According to DFT (PBEsol), monoclinic In3GaAl4As8 [#6] (remark: doubtful) has a mean clamped-ion dielectric constant of 11.85 and a mean long-wavelength refractive index of 3.443.

At the DFT (r2SCAN) level, tetragonal Mg3Sc4Cu [#123] shows a V/N of 21.8 A^3/atom.

According to DFT (PBEsol), tetragonal Ce2Pd2Pb [#127] has an electronic density of states near the Fermi level (within about 0.2 eV) of 2.462 states/eV per atom.

At the PET-OMat-S (machine-learned potential) level, a neutral Ti-on-In antisite (Ti(In)) in cubic Ti6InBi [#200] (32-atom cell, chemical potentials of the pure elements) shows a defect formation enthalpy ΔHf of 0.42 eV.

At the PET-OMat-S (machine-learned potential) level, monoclinic Cu2Sn2AsP2Sb [#5] shows a formation enthalpy of 0.00 eV atom⁻¹.

According to hybrid DFT (HSE06), the (11-20) surface of Nb4B2SnGe [P-6m2] (8.2 Å film) has a work function Φ of 3.92 eV.

At the DFT-LDA level, a neutral Bi monovacancy (V(Bi)) (site 2 of 2) in tetragonal BaBi4O6Br2 [#139] (calculated in a cell of 26 atoms) shows an electronic density of states near the Fermi level (within about 0.4 eV) of 0.128 states/eV per atom.

According to DFT (PBEsol), a neutral Si monovacancy (V(Si)) in tetragonal Ti2WSi2 [#127] (30-atom cell, chemical potentials of the pure elements) has a defect formation enthalpy ΔHf of 3.28 eV.